Computed values

At the LDA level, Y2SnGeO7 (Cm, #8) shows a calculated bandgap of 3.40 eV.
At the HSE06 level, HfPdSb (P-62m, #189) (-0.5% (0001) biaxial strain) shows a calculated bandgap of 0.00 eV.
At the LDA level, UCoGa (P-62m, #189) shows a calculated bandgap of 0.00 eV. Measurements on it find a band gap of 0 eV (ZrNiAl type, a metal, no gap).
According to WC, CaMgCu2P2 (P-3m1, #164) has a calculated bandgap of 0.00 eV.
At the HSE06 level, MgCuAgZn6 (Cm, #8) shows a calculated bandgap of 0.00 eV.
At the r2SCAN level, PtNiCu2Al6 (P3m1, #156) (-0.5% (0001) biaxial strain) shows a calculated bandgap of 0.00 eV.
According to HSE06, AgHg2InS4 (Pmn21, #31) has a calculated bandgap of 1.03 eV.
According to HSE06, ordered V2NbMo0.5W0.5Se8 (Amm2, #38) has a calculated bandgap of 0.00 eV.